Relaxed structures from a DFT study of these cases:
- C on O's site with added H near the interface of amorphous Al2O3 on β-Ga2O3(-201)
- C on O's site near the interface of amorphous Al2O3 on β-Ga2O3(-201)

They can include metastable forms and reference structures, such as a clean host or a free molecule. Learned potentials proposed many of the starting structures, and made any amorphous part.

A periodic cell (Al48CGa60HO161, charge +3), relaxed in r2SCAN:
271
Lattice="10.5862 0 0 0.3246 10.5813 0 0 0 25.3893" pbc="T T T"
Al 0.457 9.925 0.034
Ga 5.965 8.685 0.141
Ga 3.677 6.656 0.218
Ga 7.828 0.146 0.427
Ga 9.882 2.255 0.354
Ga 1.693 4.231 0.437
O 3.382 4.852 0.804
O 5.444 6.947 0.787
O 7.611 9.073 1.03
O 0.991 2.666 1.08
O 6.213 4.015 1.141
O 0.399 5.506 1.078
O 4.762 9.957 1.094
O 9.59 0.47 1.176
O 6.656 1.44 1.247
O 3.887 1.913 1.227
O 8.387 6.131 1.169
O 2.61 7.693 1.278
O 10.487 8.493 1.31
O 1.848 10.43 1.31
O 8.835 3.388 1.42
Ga 6.471 5.888 2.007
Ga 4.351 3.764 2.07
Ga 2.085 1.604 2.226
Ga 1.044 7.186 2.236
Ga 8.698 8.027 2.189
Ga 3.215 9.278 2.156
Ga 5.077 0.799 2.404
Ga 7.284 2.904 2.466
Ga 9.396 4.947 2.484
Ga 10.849 10.118 2.63
O 4.954 5.309 3.113
O 2.779 3.212 3.158
O 7.133 7.363 3.154
O 3.329 0.392 3.289
O 5.523 2.529 3.321
O 9.908 6.717 3.261
O 7.68 4.636 3.358
O 2.081 6.044 3.429
O 4.295 8.204 3.415
O 1.5 8.837 3.403
O 0.638 1.079 3.495
O 9.27 9.45 3.466
O 6.463 10.271 3.509
O 8.328 1.779 3.61
O 10.529 3.939 3.592
Ga 3.802 6.503 3.923
Ga 1.676 4.365 4.049
Ga 6.001 8.544 3.995
Ga 7.804 0.111 4.149
Ga 10.017 2.269 4.145
Ga 3.221 0.541 5.134
Ga 9.786 6.891 5.122
Ga 5.415 2.659 5.168
Ga 7.591 4.773 5.197
Ga 1.411 8.97 5.233
O 4.914 0.986 5.736
O 7.094 3.101 5.788
O 9.283 5.228 5.758
O 3.701 6.625 5.843
O 0.867 7.306 5.766
O 3.087 9.464 5.766
O 4.269 3.854 5.935
O 1.521 4.512 5.926
O 6.448 5.984 5.92
O 5.9 8.73 5.89
O 7.714 0.276 6.005
O 2.088 1.732 5.957
O 9.884 2.402 6.009
O 8.648 8.06 5.962
O 10.826 10.177 5.999
Ga 2.704 3.282 6.925
Ga 4.893 5.412 6.892
Ga 1.943 6.244 6.927
Ga 7.092 7.492 6.933
Ga 4.147 8.365 6.901
Ga 0.531 1.156 6.964
Ga 8.141 2.042 7.024
Ga 10.314 4.16 6.979
Ga 9.262 9.601 6.969
Ga 6.296 10.494 6.952
O 5.332 7.146 7.949
O 2.587 7.781 7.945
O 9.339 0.79 8.036
O 6.581 1.46 8.042
O 0.947 2.927 7.977
O 3.158 5.049 7.963
O 0.398 5.658 8.034
O 7.504 9.242 7.993
O 4.774 9.899 7.981
O 8.779 3.57 8.079
O 1.563 0.099 8.221
O 3.724 2.243 8.197
O 5.931 4.394 8.212
O 10.279 8.555 8.248
O 8.101 6.442 8.253
Ga 3.282 0.53 8.669
Ga 5.415 2.714 8.668
Ga 1.423 8.966 8.686
Ga 7.619 4.772 8.836
Ga 9.812 6.86 8.757
Ga 0.817 3.098 9.807
Ga 3.049 5.204 9.808
Ga 5.267 7.257 9.793
Ga 7.452 9.352 9.831
Ga 9.274 0.909 9.882
O 0.373 1.408 10.404
O 2.507 3.545 10.398
O 4.719 5.639 10.467
O 6.925 7.708 10.461
O 9.088 9.836 10.504
O 3.231 0.674 10.554
O 5.323 2.871 10.577
O 1.892 6.385 10.636
O 4.135 8.469 10.586
O 1.341 9.091 10.559
O 6.038 0.009 10.678
O 7.513 4.861 10.737
O 9.7 6.993 10.657
O 8.152 2.061 10.823
O 10.287 4.205 10.769
Ga 1.492 0.268 11.427
Ga 6.445 1.676 11.463
Ga 3.582 2.486 11.558
Ga 0.326 5.829 11.648
Ga 2.561 7.909 11.559
Ga 10.149 8.721 11.637
Ga 4.763 9.988 11.556
Ga 5.771 4.599 11.75
Ga 7.943 6.641 11.714
Ga 8.74 3.638 11.813
O 10.878 10.253 12.526
O 4.83 1.213 12.592
O 2.091 1.856 12.594
O 4.19 4 12.644
O 2.967 9.645 12.558
O 8.61 8.159 12.734
O 9.156 5.399 12.794
O 6.378 6.12 12.752
O 0.688 7.577 12.786
O 7.035 3.263 12.897
O 1.418 4.883 12.873
O 5.809 9.023 12.892
O 9.933 2.543 13.019
O 3.525 6.993 12.962
H 7.983 1.32 13.086
Ga 1.033 3.2 13.246
Ga 3.118 5.277 13.435
Ga 5.241 7.38 13.455
Ga 7.514 9.332 13.573
Ga 10.361 0.91 13.754
C 7.721 0.627 13.88
Al 4.681 1.07 14.334
Al 2.743 9.702 14.294
O 6.554 1.249 14.591
Al 9.172 5.521 14.575
Al 0.45 7.716 14.587
O 1.302 0.448 14.826
O 8.81 0.727 14.839
Al 7.078 3.231 14.817
O 4.345 10.118 14.883
O 8.776 3.878 15.143
O 0.188 6.04 15.121
O 0.978 2.998 15.163
O 5.726 4.398 15.207
O 2.983 5.114 15.24
O 1.997 8.383 15.176
O 3.752 2.283 15.28
O 7.932 6.576 15.31
O 5.262 7.312 15.337
O 7.148 9.315 15.445
O 9.799 8.744 15.513
Al 2.096 1.748 15.799
Al 6.335 5.971 15.88
Al 4.11 3.921 16.098
Al 10.036 3.059 16.152
Al 5.421 8.956 16.252
Al 6.907 0.635 16.363
Al 1.473 5.309 16.44
Al 8.261 8.046 16.4
O 7.247 2.432 16.532
Al 10.032 10.299 16.466
O 5.351 0.153 17.007
O 10.324 1.452 16.956
Al 2.145 8.463 16.999
O 10.66 4.301 17.216
O 1.405 6.897 17.343
O 3.778 9.092 17.269
O 2.42 1.13 17.439
O 2.682 4.268 17.382
O 6.794 5.273 17.422
O 6.636 8.062 17.45
O 0.863 9.675 17.407
O 8.491 10.486 17.384
O 5.006 3.509 17.69
O 9.201 7.125 17.718
Al 3.862 0.161 17.952
Al 6.822 3.417 17.991
Al 0.85 0.675 18.267
Al 8.11 5.883 18.401
Al 3.76 4.17 18.74
O 8.465 4.135 18.765
Al 0.241 7.353 18.756
Al 10.224 4.104 18.917
Al 7.714 0.513 19.068
O 6.601 1.901 19.083
Al 6.567 8.217 19.221
O 4.288 0.471 19.646
O 10.633 5.718 19.595
O 2.032 7.908 19.598
O 0.494 2.806 19.74
O 4.125 5.601 19.663
O 4.852 8.367 19.723
O 7.441 6.735 19.783
O 7.504 9.579 19.815
O 1.15 0.182 19.878
O 9.18 0.698 19.887
O 10.241 8.576 19.91
O 3.445 2.946 19.967
Al 3.541 7.203 20.148
Al 5.167 2.095 20.249
Al 1.916 3.045 20.811
Al 1.21 9.115 20.816
Al 4.38 9.745 20.818
O 5.789 3.729 20.905
Al 10.539 1.233 20.953
Al 9.05 9.523 20.968
Al 4.99 5.304 21.337
Al 0.281 5.787 21.356
Al 7.948 6.455 21.473
O 1.617 4.619 21.658
O 2.874 9.425 21.749
O 9.198 5.187 21.838
O 4.046 6.86 21.813
O 5.403 1.463 21.92
O 1.544 1.794 21.936
O 10.601 10.2 21.911
O 0.873 7.297 21.997
O 8.632 7.989 21.978
O 6.356 6.224 22.114
O 5.52 9.316 22.085
O 9.496 2.186 22.225
O 8.141 10.551 22.305
Al 6.151 0.062 22.749
Al 5.588 3.119 22.743
O 4.25 4.365 22.714
Al 8.874 3.692 22.92
Al 5.445 7.641 22.855
Al 9.241 0.641 23.248
Al 2.623 4.738 23.165
O 7.169 3.678 23.465
Al 3.073 9.395 23.557
Al 1.724 1.703 23.679
Al 0.962 7.351 23.738
Al 8.607 8.253 23.743
O 6.89 7.956 24.002
O 3.042 0.516 24.081
O 2.044 3.386 24.14
O 2.171 6.109 24.205
O 4.235 8.149 24.19
O 0.225 1.01 24.349
O 9.853 7.007 24.253
O 1.5 8.937 24.256
O 5.25 2.397 24.378
O 9.746 4.119 24.411
O 9.399 9.714 24.402
O 6.194 10.493 24.496
O 8.257 1.667 24.664
Al 4.472 0.955 25.138
Al 6.791 2.861 25.136
Al 9.577 5.624 25.314

A periodic cell (Al48CGa60HO161, charge +3), relaxed in r2SCAN:
271
Lattice="10.5862 0 0 0.3246 10.5813 0 0 0 25.3893" pbc="T T T"
Al 0.462 9.933 0.034
Ga 5.963 8.679 0.133
Ga 3.67 6.66 0.21
Ga 7.823 0.139 0.427
Ga 9.877 2.255 0.358
Ga 1.678 4.242 0.432
O 3.366 4.86 0.824
O 5.435 6.942 0.795
O 0.98 2.682 1.097
O 0.389 5.52 1.082
O 7.589 9.079 1.059
O 4.759 9.95 1.109
O 9.582 0.472 1.192
O 3.877 1.911 1.234
O 6.197 4.012 1.158
O 8.373 6.124 1.167
O 6.645 1.424 1.275
O 2.602 7.689 1.284
O 10.47 8.494 1.322
O 1.844 10.43 1.314
O 8.807 3.373 1.426
Ga 6.446 5.875 2.008
Ga 4.331 3.755 2.063
Ga 3.203 9.276 2.148
Ga 2.073 1.597 2.223
Ga 1.022 7.181 2.221
Ga 8.677 8.022 2.192
Ga 5.067 0.779 2.402
Ga 7.262 2.886 2.473
Ga 9.361 4.942 2.473
Ga 10.824 10.107 2.631
O 4.93 5.295 3.131
O 2.768 3.2 3.173
O 7.114 7.345 3.162
O 3.319 0.385 3.297
O 5.498 2.513 3.331
O 9.876 6.71 3.26
O 7.652 4.614 3.37
O 2.045 6.041 3.426
O 4.27 8.2 3.423
O 1.477 8.829 3.4
O 0.619 1.07 3.487
O 9.242 9.448 3.485
O 8.29 1.775 3.648
O 10.493 3.934 3.583
O 6.429 10.266 3.553
Ga 3.765 6.499 3.899
Ga 1.64 4.356 4.019
Ga 5.979 8.526 3.988
Ga 9.997 2.258 4.124
Ga 7.775 0.103 4.173
Ga 3.192 0.514 5.136
Ga 9.741 6.871 5.114
Ga 5.368 2.635 5.157
Ga 7.544 4.747 5.203
Ga 1.365 8.949 5.223
O 4.873 0.979 5.792
O 7.025 3.082 5.838
O 9.235 5.21 5.755
O 3.639 6.615 5.835
O 0.821 7.29 5.766
O 3.039 9.442 5.768
O 2.026 1.705 5.904
O 1.472 4.493 5.899
O 6.399 5.979 5.899
O 8.599 8.05 5.949
O 5.855 8.71 5.892
O 9.846 2.376 5.989
O 4.243 3.808 5.992
O 10.759 10.154 5.961
O 7.623 0.292 6.055
Ga 0.501 1.111 6.928
Ga 2.603 3.253 6.882
Ga 4.825 5.442 6.857
Ga 1.891 6.227 6.924
Ga 7.052 7.465 6.928
Ga 4.076 8.352 6.917
Ga 6.224 10.405 6.939
Ga 8.128 2.02 7.001
Ga 10.273 4.131 6.964
Ga 9.232 9.562 6.971
O 5.27 7.15 7.947
O 9.297 0.742 7.996
O 0.887 2.878 7.957
O 8.723 3.54 8.03
O 3.096 5.011 7.955
O 0.369 5.623 8.002
O 2.54 7.751 7.981
O 7.467 9.209 7.994
O 4.711 9.879 7.985
O 1.507 0.038 8.195
O 3.572 2.176 8.152
O 5.883 4.463 8.171
O 8.088 6.407 8.223
O 10.256 8.515 8.24
O 6.481 1.524 8.257
Ga 5.16 2.876 8.519
Ga 3.203 0.467 8.746
Ga 7.59 4.744 8.793
Ga 9.802 6.813 8.759
Ga 1.381 8.93 8.764
Ga 9.4 0.768 9.829
Ga 0.842 3.02 9.806
Ga 2.935 5.156 9.805
Ga 5.142 7.245 9.797
Ga 7.466 9.131 9.845
Ga 6.559 1.437 10.209
O 0.428 1.325 10.396
O 2.525 3.462 10.398
O 4.631 5.58 10.388
O 6.87 7.515 10.396
O 5.301 2.776 10.483
O 9.072 9.756 10.45
O 3.181 0.584 10.592
O 8.23 1.986 10.629
O 10.254 4.202 10.587
O 1.825 6.362 10.636
O 9.677 6.935 10.629
O 1.265 9.092 10.641
O 6.284 10.36 10.582
O 7.448 4.702 10.706
O 4.08 8.416 10.716
Ga 3.566 2.309 11.615
Ga 5.638 4.528 11.598
Ga 0.294 5.737 11.626
Ga 7.92 6.517 11.646
Ga 1.38 0.251 11.665
Ga 8.779 3.592 11.663
Ga 2.459 7.869 11.668
Ga 10.134 8.719 11.694
Ga 4.736 9.946 11.712
H 6.502 1.154 12.515
O 2.021 1.778 12.619
O 4.193 3.872 12.618
O 8.567 8.092 12.579
O 10.612 10.333 12.646
O 4.542 1.019 12.698
O 9.155 5.357 12.7
O 6.313 5.966 12.67
O 2.854 9.56 12.682
O 9.826 2.57 12.821
O 1.333 4.689 12.831
O 0.692 7.568 12.814
O 3.433 6.795 12.936
O 5.871 8.8 12.93
O 7.207 3.029 13.067
C 7.178 1.612 13.22
Ga 0.907 2.992 13.341
Ga 9.09 0.959 13.354
Ga 3.017 5.077 13.425
Ga 5.113 7.207 13.402
Ga 7.467 8.45 13.913
Al 4.645 1.107 14.44
Al 2.821 9.709 14.438
O 6.468 1.498 14.541
Al 9.23 5.553 14.492
Al 0.575 7.714 14.644
O 4.475 10.066 14.917
Al 7.13 3.329 14.992
O 7.925 6.731 14.95
O 1.404 0.327 15.125
O 8.807 3.97 15.12
O 0.221 6.044 15.114
O 9.174 1.062 15.242
O 0.945 2.98 15.183
O 5.761 4.47 15.227
O 2.979 5.071 15.239
O 2.17 8.275 15.215
O 5.386 7.392 15.285
O 3.699 2.304 15.365
O 7.373 9.496 15.373
O 10.003 8.862 15.472
Al 6.464 6.069 15.817
Al 2.029 1.78 16.004
Al 7.289 0.685 16.15
Al 9.943 2.859 16.104
Al 4.135 3.935 16.116
Al 10.718 10.477 16.057
Al 5.541 9.072 16.206
Al 1.444 5.222 16.443
O 7.466 2.49 16.613
Al 8.53 8.621 16.755
O 5.58 0.268 16.895
Al 2.356 8.373 17.04
O 0.145 1.485 17.112
O 10.6 4.226 17.181
O 7.018 5.359 17.297
O 3.98 9.101 17.29
O 2.696 4.191 17.395
O 1.522 6.827 17.36
O 6.769 8.217 17.418
O 1.093 9.594 17.424
O 8.619 10.387 17.391
O 2.643 1.117 17.567
O 5.114 3.632 17.708
O 9.323 7.274 17.713
Al 4.118 0.205 17.914
Al 6.926 3.467 18.052
Al 1.091 0.543 18.316
Al 8.264 5.967 18.354
Al 3.793 4.156 18.753
O 8.487 4.208 18.843
Al 0.365 7.41 18.753
Al 10.252 4.092 18.902
Al 7.752 0.502 19.013
O 6.667 1.934 19.1
Al 6.6 8.236 19.203
O 4.436 0.451 19.649
O 10.662 5.745 19.56
O 2.092 7.924 19.602
O 4.14 5.59 19.689
O 7.501 6.764 19.728
O 4.9 8.337 19.749
O 0.489 2.858 19.838
O 7.527 9.59 19.813
O 10.303 8.599 19.928
O 1.174 0.191 19.965
O 9.147 0.686 19.968
O 3.493 2.932 19.987
Al 3.576 7.194 20.178
Al 5.242 2.095 20.269
Al 1.953 3.056 20.832
Al 4.428 9.739 20.812
O 5.829 3.733 20.937
Al 1.236 9.127 20.864
Al 10.543 1.269 20.958
Al 9.081 9.568 20.952
Al 0.315 5.798 21.326
Al 5.022 5.301 21.351
Al 7.988 6.473 21.425
O 1.665 4.648 21.662
O 9.235 5.207 21.836
O 4.068 6.851 21.846
O 2.921 9.422 21.76
O 5.44 1.474 21.95
O 1.572 1.816 21.965
O 0.91 7.308 21.991
O 8.66 8.004 21.954
O 10.624 10.218 21.954
O 6.395 6.248 22.074
O 5.544 9.321 22.102
O 9.507 2.199 22.26
O 8.158 10.53 22.349
O 4.284 4.377 22.744
Al 6.17 0.066 22.766
Al 5.616 3.128 22.761
Al 8.895 3.719 22.919
Al 5.477 7.644 22.851
Al 2.651 4.754 23.171
Al 9.262 0.644 23.253
O 7.192 3.702 23.489
Al 3.099 9.406 23.564
Al 1.736 1.716 23.695
Al 0.979 7.364 23.731
Al 8.624 8.277 23.708
O 6.914 7.952 24.009
O 3.055 0.526 24.099
O 2.057 3.404 24.152
O 2.191 6.124 24.216
O 9.868 7.029 24.246
O 4.264 8.161 24.204
O 1.522 8.945 24.263
O 0.236 1.022 24.376
O 5.274 2.408 24.399
O 9.754 4.135 24.428
O 9.41 9.719 24.427
O 6.203 10.494 24.517
O 8.256 1.669 24.686
Al 4.486 0.969 25.142
Al 6.817 2.878 25.144
Al 9.576 5.652 25.304

A periodic cell (Al48CGa60HO161, charge +4, net moment 1 μB), relaxed in r2SCAN:
271
Lattice="10.5862 0 0 0.3246 10.5813 0 0 0 25.3893" pbc="T T T"
Al 0.456 9.932 0.03
Ga 5.955 8.677 0.129
Ga 3.667 6.658 0.22
Ga 9.871 2.25 0.349
Ga 7.811 0.14 0.418
Ga 1.686 4.224 0.457
O 3.368 4.858 0.825
O 5.43 6.944 0.79
O 7.597 9.068 1.033
O 0.976 2.66 1.089
O 0.394 5.501 1.086
O 4.756 9.954 1.098
O 9.576 0.464 1.174
O 3.873 1.914 1.232
O 6.198 4.019 1.15
O 8.383 6.126 1.16
O 6.644 1.433 1.254
O 2.595 7.689 1.284
O 10.472 8.485 1.31
O 1.832 10.426 1.315
O 8.806 3.379 1.405
Ga 6.447 5.877 2.007
Ga 4.332 3.756 2.073
Ga 3.203 9.273 2.148
Ga 2.066 1.594 2.23
Ga 1.025 7.178 2.237
Ga 8.679 8.013 2.182
Ga 5.056 0.788 2.402
Ga 7.261 2.893 2.464
Ga 9.372 4.936 2.473
Ga 10.825 10.104 2.625
O 4.932 5.299 3.133
O 2.755 3.2 3.175
O 7.113 7.349 3.158
O 3.302 0.381 3.285
O 5.495 2.522 3.317
O 9.88 6.699 3.266
O 7.657 4.626 3.352
O 2.046 6.036 3.448
O 4.264 8.196 3.426
O 1.467 8.822 3.407
O 0.613 1.06 3.507
O 9.248 9.435 3.473
O 6.43 10.261 3.519
O 8.298 1.774 3.621
O 10.494 3.928 3.6
Ga 3.77 6.494 3.924
Ga 5.974 8.53 3.987
Ga 7.777 0.098 4.132
Ga 9.992 2.254 4.146
Ga 1.642 4.352 4.055
Ga 3.164 0.522 5.125
Ga 5.347 2.656 5.15
Ga 9.739 6.851 5.12
Ga 7.535 4.759 5.182
Ga 1.359 8.944 5.23
O 4.853 0.983 5.726
O 7.026 3.094 5.782
O 9.22 5.197 5.78
O 0.799 7.295 5.793
O 3.026 9.452 5.77
O 1.458 4.488 5.939
O 6.388 5.961 5.919
O 3.641 6.617 5.858
O 5.858 8.713 5.892
O 7.664 0.252 5.997
O 2.033 1.71 5.959
O 9.83 2.367 6.02
O 4.208 3.836 5.95
O 8.607 8.021 5.978
O 10.778 10.143 6.03
Ga 2.642 3.258 6.931
Ga 4.827 5.4 6.893
Ga 1.877 6.228 6.939
Ga 7.035 7.456 6.919
Ga 4.072 8.348 6.907
Ga 6.219 10.479 6.912
Ga 0.499 1.126 6.961
Ga 8.065 2.012 6.97
Ga 10.258 4.13 6.993
Ga 9.214 9.561 6.958
O 9.244 0.746 8.041
O 6.519 1.437 8.039
O 0.878 2.89 7.996
O 3.089 5.026 7.97
O 0.329 5.648 8.037
O 5.27 7.136 7.958
O 2.496 7.775 7.963
O 7.463 9.227 7.972
O 4.7 9.881 7.959
O 8.715 3.496 8.111
O 3.648 2.204 8.203
O 5.874 4.381 8.204
O 1.486 0.083 8.264
O 8.05 6.421 8.267
O 10.157 8.599 8.377
Ga 5.336 2.706 8.633
Ga 3.217 0.494 8.713
Ga 1.346 8.954 8.749
Ga 7.566 4.744 8.822
Ga 9.759 6.847 8.787
Ga 7.211 9.296 9.744
Ga 9.149 1.135 9.787
Ga 0.764 3.067 9.831
Ga 2.955 5.161 9.81
Ga 5.147 7.221 9.8
O 2.445 3.496 10.407
O 4.637 5.588 10.439
O 6.841 7.674 10.446
O 5.991 10.474 10.405
O 0.225 1.396 10.463
O 3.082 0.639 10.598
O 5.236 2.832 10.557
O 3.969 8.401 10.569
O 1.225 9.068 10.638
O 10.172 4.227 10.652
O 7.443 4.856 10.729
O 1.804 6.327 10.654
O 9.667 7.022 10.691
O 7.927 2.113 10.791
O 8.688 10.142 10.856
Ga 6.217 1.422 11.239
Ga 1.374 0.266 11.576
Ga 3.485 2.448 11.608
Ga 2.483 7.82 11.644
Ga 4.547 9.911 11.588
Ga 5.669 4.605 11.72
Ga 0.285 5.718 11.674
Ga 7.902 6.627 11.701
Ga 8.68 3.717 11.785
Ga 10.253 8.598 11.799
C 7.926 0.061 12.046
O 4.825 1.177 12.596
O 2.022 1.781 12.644
O 2.904 9.588 12.643
O 4.157 3.931 12.662
O 6.336 6.102 12.709
O 8.586 8.172 12.697
O 10.846 10.196 12.681
O 9.147 5.447 12.779
O 0.763 7.472 12.847
O 5.663 8.9 12.781
O 9.747 2.563 12.855
O 1.323 4.659 12.854
O 3.481 6.82 12.933
O 7.029 3.47 13.005
H 6.746 2.548 13.115
Ga 9.324 0.844 13.299
Ga 0.861 2.987 13.395
Ga 7.327 9.297 13.385
Ga 2.988 5.133 13.465
Ga 5.15 7.269 13.488
Al 4.72 1.242 14.424
Al 2.813 9.774 14.414
Al 9.221 5.587 14.602
Al 0.644 7.666 14.668
O 6.402 1.682 14.764
O 4.478 10.205 14.871
O 1.335 0.31 15.134
O 9.052 0.903 15.098
Al 7.104 3.345 15.103
O 8.793 3.965 15.102
O 0.268 6.009 15.143
O 0.853 2.948 15.228
O 2.227 8.293 15.177
O 7.279 9.527 15.189
O 3.646 2.352 15.324
O 5.765 4.539 15.35
O 2.961 5.087 15.268
O 8.051 6.723 15.326
O 5.356 7.415 15.314
O 10.028 8.77 15.428
Al 2.004 1.757 15.943
Al 7.308 0.664 16.045
Al 6.469 6.157 16.001
Al 4.138 3.945 16.136
Al 9.831 2.896 16.223
Al 5.564 9.1 16.151
Al 10.523 10.407 16.153
Al 8.513 8.26 16.427
Al 1.465 5.224 16.473
O 7.746 2.496 16.727
O 5.666 0.192 16.996
Al 2.371 8.394 16.991
O 10.59 1.436 17.128
O 10.617 4.235 17.231
O 3.982 9.135 17.237
O 8.696 10.293 17.241
O 6.774 8.107 17.314
O 2.744 4.221 17.426
O 1.554 6.85 17.351
O 1.068 9.558 17.438
O 2.616 1.124 17.53
O 6.979 5.302 17.451
O 5.146 3.488 17.742
O 9.353 7.209 17.718
Al 4.12 0.215 17.889
Al 6.991 3.445 18.125
Al 1.074 0.542 18.261
Al 8.301 5.929 18.411
Al 0.37 7.432 18.714
Al 7.739 0.393 18.827
Al 3.848 4.12 18.767
O 8.538 4.196 18.938
Al 10.295 4.113 18.953
O 6.749 1.869 19.141
Al 6.618 8.204 19.121
O 4.423 0.455 19.631
O 10.695 5.777 19.581
O 2.078 7.932 19.627
O 4.171 5.582 19.668
O 7.522 6.778 19.743
O 4.915 8.332 19.693
O 7.558 9.554 19.744
O 1.093 0.209 19.931
O 9.158 0.701 19.888
O 0.513 2.865 19.874
O 10.275 8.639 19.919
O 3.506 2.924 20.013
Al 3.588 7.187 20.138
Al 5.264 2.07 20.26
Al 4.447 9.723 20.781
Al 1.981 3.081 20.86
O 5.847 3.723 20.908
Al 1.235 9.114 20.887
Al 10.597 1.3 20.991
Al 9.029 9.517 20.987
Al 5.032 5.299 21.331
Al 0.328 5.821 21.341
Al 7.982 6.467 21.435
O 1.672 4.67 21.684
O 2.923 9.459 21.737
O 9.246 5.219 21.841
O 4.076 6.864 21.812
O 5.429 1.471 21.946
O 10.599 10.238 21.923
O 1.577 1.82 21.977
O 0.892 7.357 21.99
O 8.654 7.997 21.98
O 6.394 6.234 22.08
O 5.563 9.31 22.07
O 9.484 2.195 22.207
O 8.147 10.563 22.285
O 4.287 4.373 22.717
Al 6.161 0.065 22.754
Al 5.615 3.123 22.751
Al 5.474 7.64 22.84
Al 8.889 3.726 22.906
Al 9.245 0.641 23.246
Al 2.667 4.761 23.189
O 7.192 3.698 23.474
Al 3.105 9.418 23.554
Al 1.745 1.721 23.716
Al 0.986 7.375 23.741
Al 8.621 8.238 23.749
O 6.906 7.942 24.005
O 3.06 0.532 24.099
O 2.066 3.41 24.16
O 2.207 6.144 24.207
O 4.265 8.172 24.185
O 1.521 8.963 24.248
O 9.881 7.007 24.251
O 0.225 1.027 24.353
O 5.271 2.409 24.39
O 9.759 4.115 24.411
O 9.401 9.712 24.396
O 6.208 10.492 24.502
O 8.253 1.659 24.657
Al 4.492 0.97 25.144
Al 6.812 2.88 25.14
Al 9.585 5.625 25.308
